Calculated properties

1. intermetallic DyRhBi [Pnma, no. 62]: DFT (r2SCAN) (remark: 4f moments left out) total magnetic moment per atom 0.00 μB per atom
2. lanthanum nickel antimonide La4NiSb4 [Immm, no. 71]: DFT (r2SCAN) total magnetic moment per atom 0.00 μB per atom
3. Mg2NbNiB4 [R-3m]: DFT (r2SCAN) total magnetic moment per atom 0.00 μB per atom
4. silver indium fluoride AgInF4 [P2_1/c, no. 14]: DFT (r2SCAN) total magnetic moment per atom 0.00 μB per atom
5. WGeP [C2/m, no. 12]: DFT (r2SCAN) total magnetic moment per atom 0.00 μB per atom
6. lithium aluminum hydride Li4Al3H13 [P-43m, no. 215]: DFT (r2SCAN) total magnetic moment per atom 0.00 μB per atom
7. BaNi2V2O8 [R-3]: r2SCAN+U total magnetic moment per atom 0.00 μB per atom
8. CsOH·4H2O [Amm2, no. 38]: r2SCAN+rVV10 total magnetic moment per atom 0.00 μB per atom
9. lithium antimonide Li3Sb [Fm-3m, no. 225]: DFT (PBE) total magnetic moment per atom 0.00 μB per atom
10. P3N4H2Br7 [Cm, no. 8]: r2SCAN+D4 total magnetic moment per atom 0.00 μB per atom
11. WSe3Br6 [P-3, no. 147]: r2SCAN+rVV10 total magnetic moment per atom 0.00 μB per atom
12. Ca2Pd4InGe [Pmn21]: DFT (r2SCAN) total magnetic moment per atom 0.00 μB per atom
13. Os2TiSi [Fm-3m]: DFT (PBE) total magnetic moment per atom 0.00 μB per atom
14. iron oxide Fe5O8 [C2/m, no. 12]: DFT (r2SCAN) total magnetic moment per atom 0.15 μB per atom
15. Sr3Fe2SiO8 [Pmc2_1, no. 26]: r2SCAN+U total magnetic moment per atom 0.00 μB per atom
16. intermetallic Fe11Co3Sn2 [Pm-3m, no. 221]: DFT (r2SCAN) total magnetic moment per atom 2.25 μB per atom
17. lithium silver fluoride LiAg3F6 [R-3, no. 148]: DFT (r2SCAN) (remark: the magnetic order is undecided) total magnetic moment per atom 0.20 μB per atom
18. K3Na2LiTeO6 [Cc, no. 9]: r2SCANh total magnetic moment per atom 0.00 μB per atom
19. ordered FeSe1.5S0.5 [P2_1, no. 4]: DFT (r2SCAN) total magnetic moment per atom 0.00 μB per atom
20. ordered Hf0.5Ti0.5O2 [C2/c, no. 15]: r2SCANh total magnetic moment per atom 0.00 μB per atom
21. Y2C2As [C2/m, no. 12]: DFT (r2SCAN) total magnetic moment per atom 0.00 μB per atom
22. uranium cobalt germanide U3Co2Ge7 [Cmmm, no. 65]: DFT (r2SCAN) total magnetic moment per atom 0.00 μB per atom
23. ordered In0.25Ga0.75 [Cm, no. 8]: DFT (r2SCAN) total magnetic moment per atom 0.00 μB per atom
24. intermetallic Au4In3Sn2 [P6_3/mmc, no. 194]: DFT (r2SCAN) total magnetic moment per atom 0.00 μB per atom